Computed values

rev-vdW-DF2 predicts that the reaction CCHCHCHC(C)CHC* → CCHC(C)CHCHCC* + H* on Ru(0001) (remark: not checked against measurements) has a reaction energy (each species adsorbed separately) of 0.24 eV.
optB88-vdW//rev-vdW-DF2 predicts that cyclo[CH2CH2CH2CHCH]* + * → cyclo[CH2CH2CHCHCH]* + H* on NiAl(110) (Al/Ni-terminated) (remark: not checked against measurements) has a reaction energy (each species adsorbed separately) of 0.57 eV.